Calculated properties

compound, system, method, remark, ¹¹⁵In nuclear quadrupole coupling constant (C_Q) [MHz]
"InGaZnO₄ (amorphous, quench rate = 270 K/ps)", "In atom (bonded to 5 O at 2.07 to 2.34 Å), pristine structure from quench run 8", r²SCAN with semicore states, "such values missed their lab check, which had only other elements; a learned potential made the glass", 231